{"formula": "MFM capacitor at V = 0 (film: Pca21 HfO2 (001), both electrodes: TiN (111) with Ti termination)", "case": "8 cation planes thick, rock-salt TiN strained to fit the film, abrupt single-domain model, polarization counted from cubic fluorite, with 1/2 O added for each outermost cation at its top interface, polarized away from the top interface", "xc": "PBEsol with a finer k-mesh on r²SCAN+rVV10 geometries", "remark": "not checked against measurements; includes any change in the interface's reconstruction", "energy change from the stoichiometric interface (relative to O2 at 0 K, uncorrected) [eV per O added]": -5.41}
{"formula": "short-circuited Pt/o-Hf0.5Zr0.5O2/Pt heterostructure (polar Pca2_1 phase, all layers (111)-oriented)", "case": "6 cation planes thick, ordered alloy, fcc Pt strained to fit the film, abrupt single-domain model, polarization counted from cubic fluorite, with 1/2 O added for each outermost cation at its top interface, polarized away from the top interface", "xc": "PBEsol with a finer k-mesh on r²SCAN+rVV10 geometries", "remark": "not checked against measurements; an electrode reconstructed; an electrode reconstructed in the reference capacitor; includes any change in the interface's reconstruction", "energy change from the stoichiometric interface (relative to O2 at 0 K, uncorrected) [eV per O added]": -0.83}
{"formula": "a shorted capacitor of wurtzite Al0.67Sc0.33N (0001) between Mo(110) electrodes", "case": "8 cation planes thick, ordered alloy with zigzag chains of the rarer cation, bcc Mo strained to fit the film, single domain, with 1/3 O added for each outermost cation at its top interface, polarized toward the top interface", "xc": "LDA on r²SCAN+rVV10 geometries", "remark": "not checked against measurements; an interface reacted; includes any change in the interface's reconstruction", "energy change from the stoichiometric interface (relative to O2 at 0 K, uncorrected) [eV per O added]": -4.77}